Calculations on a surface O atom (bonded to H and Si, and to Mo of the adsorbate; donating an H bond to O; 0.2 Å above the adsorbate-free surface's top heavy atom) beside intact adsorbed MoOCl4 on (0001) surface of α-quartz (SiO2) with 9.7 geminal silanol groups per nm² (adsorbed at an areal density of 0.70/nm²) with r²SCAN ΔSCF on r²SCAN+rVV10 geometries (remark: its lab check passed, but had no case like this) yield a core-level O 1s binding energy (from the vacuum level of the adsorbate-free surface, calibrated to one measured line) of 538.68 eV, a core-level O 1s binding-energy shift (relative to the substrate's own line) of 0.67 eV, an initial-state part of the O 1s shift (relative to the substrate's own line) of 0.63 eV and a final-state (screening) part of the O 1s shift (relative to the substrate's own line) of 0.04 eV.